DFT results

Within HSE06, In2YCsCl6 (R3) is found to have an effective mass of electrons of 1.11 m₀.
In2BiSbS6 (Pmn21) (-0.75% biaxial strain in the (100) plane) was studied in HSE06, where its lowest ω_opt(Γ) (< 0 if imaginary) equals 20.53 1/cm.
Within r²SCAN, TaLi3Te4 (P-43m) is found to have an atomic volume of 36.6 Å3/atom.
Within PBEsol, HgCd2STe2 (Imm2) is found to have an atomic volume of 30.9 Å3/atom.
Within PBEsol, Nb2SrBa3O9 (P-3m1) (-4.5% biaxial strain parallel to (10-10)) is found to have a lowest ω_opt(Γ) (< 0 if imaginary) of -130.1 1/cm.
InHg2CsSe4 (I222) was studied in PBEsol (remark: without LO-TO splitting), where its highest phonon wavenumber at q = 0 (without LO–TO splitting) equals 240 1/cm.
Sc3LuB8 (P6/mmm) was studied in HISS, where its electronic density of states near the Fermi level (within about 0.4 eV) equals 0.208 states/eV per atom, its Voigt–Reuss–Hill shear modulus equals 217.4 GPa, its VRH Young's modulus equals 480.6 GPa, its elastic constant C11 equals 537.3 GPa, its elastic constant C12 equals 49.59 GPa and its elastic constant C13 equals 58.92 GPa.
Within r2SCAN+rVV10, Al2NiRu2 (I4mm) is found to have an electronic density of states near the Fermi level (within about 0.4 eV) of 1.004 states/eV per atom.
Cu3AsSe4 (P-43m) was studied in r²SCAN, where its electronic density of states near the Fermi level (within about 0.2 eV) equals 0.361 states/eV per atom, its Voigt–Reuss–Hill shear modulus equals 23.33 GPa, its VRH Young's modulus equals 62.95 GPa, its elastic constant C11 equals 91.00 GPa, its elastic constant C12 equals 58.68 GPa and its elastic constant C44 equals 29.84 GPa. Experiment gives Cu3AsSe4 (I-42m) a shear modulus of 25.2 GPa (298 K, ultrasound) and a Young's modulus of 70 GPa (298 K).
Cu2ScYO2Te2 (P4mm) was studied in PBEsol, where its E_f equals -1.78 eV per atom.
Within r²SCAN, D03 Fe3Ga (Fm-3m) (+6.75% shear strain between [001] and [110]) is found to have a calculated VBM–CBM gap of 0.00 eV.
Na2Ag2ThS4 (C2/m) was studied in PET-OMat-S (machine-learned potential), where its E_f equals -1.10 eV per atom.
Within PBE0, SnOsVLi (F-43m) is found to have a calculated VBM–CBM gap of 1.48 eV.
Within MACE-MPA-0 (machine-learned potential), In2Ba (Imma) (under biaxial strain of +1.5% in the (001) plane, other dimensions fixed) is found to have a lowest ω_opt(Γ) (< 0 if imaginary) of 49.80 1/cm.
Au2CaSiSTe3 (Cm) was studied in r²SCAN (remark: without LO-TO splitting), where its highest phonon wavenumber at q = 0 (without LO–TO splitting) equals 480 1/cm.
AgPtMg2 (P4/mmm) was studied in SCAN+rVV10, where its E_f equals -0.65 eV per atom.
Within r2SCAN+D3(BJ), ordered Ga0.875Al0.125S (P3m1) is found to have an effective mass of electrons of 0.67 m₀.
Within mTASK, Ag2Ga2STe3 (C2) (at 3 GPa) is found to have a calculated VBM–CBM gap of 1.62 eV.
Ga3AlPAs3 (Pmm2) (+0.5% biaxial strain in the (001) plane) was studied in PBEsol (remark: doubtful), where its static dielectric constant κ equals 14.0.
AgCu2Al3 (P-3m1) was studied in r²SCAN, where its calculated VBM–CBM gap equals 0.00 eV.
Within r²SCAN, Sc3Rb3TeSe5 (Cm) (remark: doubtful) is found to have an effective mass of electrons of 0.70 m₀.
Within AM05, cubic ZrCaF6 (Fm-3m) (+0.8% biaxial strain parallel to (001)) is found to have an atomic volume of 19.4 Å3/atom.
Within DD-RSH-CAM, GeF4 (I-43m) (P = 1 GPa) is found to have a calculated VBM–CBM gap of 13.53 eV.
Within HSE06, Ag2O3 (Fdd2) (-3% biaxial strain parallel to (100)) is found to have a calculated VBM–CBM gap of 1.96 eV.